Formula	Symmetry	System	Functional	Remark	Result
gas-phase ligand exchange between RhCl(CO)2 and GeH4 to form RhH(CO)2 and GeH3Cl	-	-	transition-state theory with Eckart tunneling on r2SCAN-D4//ωB97X-D3(BJ)	not checked against measurements; overstated, as the saddle lies below the reactants	log10 of the rate constant in cm³ molecule⁻¹ s⁻¹ (100 °C, high-pressure limit) -12.7; log10 of the rate constant in cm³ molecule⁻¹ s⁻¹ (200 °C, high-pressure limit) -11.7; log10 of the rate constant in cm³ molecule⁻¹ s⁻¹ (300 °C, high-pressure limit) -11.3; log10 of the rate constant in cm³ molecule⁻¹ s⁻¹ (400 °C, high-pressure limit) -11.3
hafnon (hafnium silicate)	-	interstitial Zn, ground-state configuration along the migration path	r2SCAN	not checked against measurements	lowest principal value of the elastic dipole (positive if it expands the crystal) (charge 0) 14.7 eV; middle principal value of the elastic dipole (positive if it expands the crystal) (charge 0) 18.4 eV; highest principal value of the elastic dipole (positive if it expands the crystal) (charge 0) 25.6 eV
solid Ru(GeCl3)2(CO)4	-	molecular crystal, space group P21/c, 2 formula units per primitive cell	r2SCAN+rVV10//rev-vdW-DF2	the same calculation in rev-vdW-DF2 missed its lab check on differences between like compounds	static sublimation energy (no vibrations) 124.2 kJ/mol; sublimation enthalpy at 298 K 118.4 kJ/mol
amorphous In-Zn oxide (In:Zn = 1:5)	-	Zn atom (bonded to 4 O at 1.85 to 2.04 Å), defect-free, quenched sample 3	LAK on r2SCAN geometries	such values missed their lab check; a learned potential made the glass; the sign means little, as η is near 1	quadrupole coupling C_Q of ⁶⁷Zn -23.0 MHz
gallium nitride	-	defect pair of Al on the Ga site and Mn on the Ga site, charge +1, spin 3/2, about C1 symmetry, nucleus: Ga with 4 N at 1.93 to 1.95 Å, 3.24 Å from the atom with the most spin	HSE06	the isotropic part lacks core polarization	principal ⁶⁹Ga hyperfine value (smallest in size) 19.9 MHz; principal ⁶⁹Ga hyperfine value (middle in size) 20.8 MHz; principal ⁶⁹Ga hyperfine value (largest in size) 25.8 MHz
prereaction complex for gas-phase formation of Nb(PH2)F4 and HF from NbF5 and PH3 by protonolysis	-	calculated as a singlet	PBE0-D3(BJ)//ωB97X-D3(BJ)	not checked against measurements	enthalpy at 298 K relative to the separated reactants -48.7 kJ/mol
Ru(chd)(CO)3 adsorbed on Al/Ru-terminated RuAl(110)	-	chd: 1,3-cyclohexadiene	rev-vdW-DF2	-	longest C-C bond length within the adsorbate 1.54 Å; longest C-O bond length within the adsorbate 1.25 Å
aq. HO2⁻ oxidation of SiF3-Ge(SiH3)3 (Si-Ge bond, cluster model for SiGe)	-	stepwise oxidation mechanism, 3 additional explicit waters, etchant concentration 1 mol/L	LC-ωPBE-D3(BJ)/SMD//B3LYP-D4	this method missed its lab check; no saddle was found, so a constrained structure stands in for it	Gibbs energy of the first transition state relative to the separated reactants (Si-O forms, 25 °C) 22.7 kJ/mol
gas-phase abstraction Rh(EtCp)(chd) + CH3 → Rh(cyclo[CH2CHCHCHCHCH])(EtCp) + CH4	-	chd: 1,3-cyclohexadiene	ωB97X-D3(BJ)	-	reaction entropy at 298 K and 1 bar 2.7 J/(mol K); zero-point contribution to the reaction enthalpy 4.4 kJ/mol
SiO2/Si(110)	-	added F atom (bonded to 1 Si at 1.59 Å; 2.0 Å into the amorphous SiO2 from the interface) at a Si dangling bond (backed by two O and one Si) with added F (charge 0; 1.7 Å into the amorphous SiO2 from the interface) in a stack	r2SCAN ΔSCF on HSE06 geometries	atoms' shifts narrowly missed their lab check; one small model of the interface	core-level F 1s binding energy (from the valence band maximum of Si, calibrated to one measured line) 685.82 eV
fluorinated anatase TiO2(101), with 10.3 F per nm²	-	reaction Ti(HCOO)4* → Ti vacancy + Ti(HCOO)4(g) at a top Ti atom (originally bonded to 4 O and 2 F), 1.16 nm² cell	HSE06-D3(BJ)//r2SCAN+rVV10	not checked against measurements	desorption energy of the etch product 3.86 eV
α-cristobalite SiO2(101) with 4.9 single silanols per nm²	-	reaction O-Zr(NEtMe)(OH)2* + H2O → O-Zr(OH)3* + HNEtMe (co-reactant's ligand exchange; following O-H* + Zr(NEtMe)4 → O-Zr(NEtMe)3* + HNEtMe and then O-Zr(NEtMe)3* + H2O → O-Zr(NEtMe)2(OH)* + HNEtMe and then O-Zr(NEtMe)2(OH)* + H2O → O-Zr(NEtMe)(OH)2* + HNEtMe; the grafted Zr is bonded to one O and one OH of the surface), 1.63 nm² cell	r2SCAN+rVV10	-	highest occupied level of the slab (after the step, with any gaseous product gone, relative to vacuum) -7.67 eV; lowest unoccupied level of the slab (after the step, with any gaseous product gone, relative to vacuum) -1.28 eV; change in the cell's outward dipole (after the step, with any gaseous product gone, from the surface before the step) -0.09 e Å
a-Ga-Zn-O (cation ratio Ga:Zn = 5:1)	-	O atom (neighbours Ga at 1.87 Å (which has 4 O), Ga at 1.89 Å (5 O), Ga at 2.07 Å (5 O); 4.46 Å from the defect) at an O vacancy holding one H (charge 0; as H on metal; the missing O was bonded to 3 Ga; nearest metals Ga at 1.5 Å, Ga at 2.9 Å, Ga at 3.1 Å, Ga at 3.2 Å and Ga at 3.3 Å)	LAK on r2SCAN geometries	not checked against measurements; a learned potential made the glass; this form is never the stable one in HSE06	isotropic ¹⁷O hyperfine coupling -78.0 MHz; principal ¹⁷O hyperfine value (smallest in size) -65.0 MHz; principal ¹⁷O hyperfine value (middle in size) -66.0 MHz; principal ¹⁷O hyperfine value (largest in size) -104 MHz
O vacancy near the interface of orthorhombic Hf0.5Zr0.5O2(100) on amorphous Al2O3	-	5.9 Å into orthorhombic Hf0.5Zr0.5O2 from interface 1, site bonded to 1 Hf + 2 Zr	HSE06	one site in one model; this method missed its lab check; includes rebonding	mass-weighted displacement ΔQ between the charge states (0/-2) 8.4 amu^½ Å
a-InGaZnO (In:Ga:Zn = 3:2:1)	-	In atom (neighbours O at 2.03, 2.07, 2.14, 2.14 and 2.31 Å; nearest metal In at 3.02 Å; 2.53 Å from the defect) at an O vacancy with one H 3.1 Å away (charge 0; as H on metal; the missing O was bonded to 2 In and 2 Ga; the metals nearest to the vacant site are Zn at 2.2 Å, In at 2.2 Å, In at 2.3 Å, In at 2.5 Å and Ga at 3.6 Å)	LAK on r2SCAN geometries	not checked against measurements; a learned potential made the glass; it may ionize in a larger cell; the isotropic part lacks core polarization; this form is never the stable one in HSE06	isotropic ¹¹⁵In hyperfine coupling 196 MHz; principal ¹¹⁵In hyperfine value (smallest in size) 193 MHz; principal ¹¹⁵In hyperfine value (middle in size) 194 MHz; principal ¹¹⁵In hyperfine value (largest in size) 200 MHz
bare Cu(111) slab	-	C atom (bonded to 3 H and C; one of 4 alike) of intact adsorbed (di-sec-butylamino)silane, adsorbed at an areal density of 1.14/nm²	RPBE ΔSCF on r2SCAN+rVV10 geometries	its lab check passed, but had no case like this; the hole is probably overscreened in this small cell	core-level C 1s binding energy (from the Fermi level, calibrated to one measured line) 285.12 eV
C diffusion along the coincidence interface of Cu(111) with two sheets of 2H-MoS2	-	19:12 heterointerface supercell, azimuthal angle 6.6°, misfit strain of -0.2% and -0.2% accommodated in MoS2	r2SCAN+rVV10	the same calculation in r2SCAN missed its lab check; an idealized interface	energy of the substitutional C above the most stable state of C there 0.43 eV; energy of the interstitial C above the most stable state of C there 0.00 eV
isolated Ni_ad on Au(111) (biaxial tension, ε = 3%)	-	-	transition-state theory on PBEsol with r2SCAN+rVV10's prefactor	not checked against measurements; functionals disagree on its spin; only a scale, as the barrier is under 3 kT	rate per path of hopping in the easiest direction (400 °C) 2e+11 s⁻¹
cubic zinc-blende ZnO with Al substituted on 4.17% of the cation sites and 2.08% of the cation sites left vacant for charge compensation	-	relaxed lattice parameters and positions (zero stress), one Zn45Al2O48 SQS, no configurational averaging	r2SCAN+rVV10	not checked against measurements	energy relative to the wurtzite phase 18.4 meV per formula unit
corundum (alumina)	-	defect pair of Y on the Al site and Zn on the Al site, charge 0, spin 1/2, about C1 symmetry, nucleus: O with 2 Al at 1.83 to 1.90 Å, 1 Zn at 2.05 Å and 1 Y at 2.10 Å, 2.3 Å from the atom with the most spin	HSE06	-	isotropic ¹⁷O hyperfine coupling a -42.8 MHz; axial ¹⁷O hyperfine coupling b (A∥ = a + 2b) -30.1 MHz; quadrupole coupling eQVzz/h of ¹⁷O 3.48 MHz; field-gradient asymmetry η 0.73; net spin on the atom (in its Voronoi cell) 0.176 electrons; net s spin on the atom (in its PAW sphere) 0.007 electrons
Al2Sc	Fd-3m	-	PBEsol on rescaled r2SCAN geometries	not checked against measurements	bulk ballistic conductance per area at 300 K (along [01-1]) 0.545 ×10¹⁵ S/m²
indium gallium zinc oxide	R3m	Si on the O site, Si_O in an ordered model, O site with 1 Zn / 3 In nearest neighbours, defect charge +4, Si displaced from the lattice site, interstitial-plus-vacancy-like, phonon–free-carrier scattering omitted, 1×10²⁰ cm⁻³, averaged over crystal directions	r2SCAN + T-matrix and Boltzmann transport	this method missed its lab check on dopants that give free carriers; the real, disordered material conducts heat much less well; rough, as an atom is too loosely held to be harmonic	lattice thermal conductivity at 300 K (with only the defect's mass change) 23.9 W/(m K)
diffusion of the pair of substitutional Ag and a vacancy on Al sites in bulk CsCl-type IrAl	-	-	RPBE	not checked against measurements	migration barrier 2.47 eV
hydrogenated amorphous silicon carbonitride (a-SiCN:H, 21 at.% H, Si46N32C26H28 cell)	-	reaction Si-C + H2 → Si-H + H-C of one molecule with one Si-C bond, at one 1.9 Å Si–C bond selected for a low-energy product, attacked Si coordinated by 2 N and 2 C, leaving C by 3 Si at 110° and 117° to that bond	transition-state theory on r2SCAN+rVV10	not checked against measurements; the glass is a bond-switching model; other bonds change too; this glass's gap and easiest reactions may be those of defects; no tunnelling or back reaction	log10 of the rate constant in s⁻¹ (once the molecule is beside the bond, 400 °C) 0.9; log10 of the rate per bond in s⁻¹ (in equilibrium with the gas at 1 bar, 400 °C) -12.2; log10 of the rate constant in s⁻¹ (once the molecule is beside the bond, 900 °C) 6.1; log10 of the rate per bond in s⁻¹ (in equilibrium with the gas at 1 bar, 900 °C) -4.0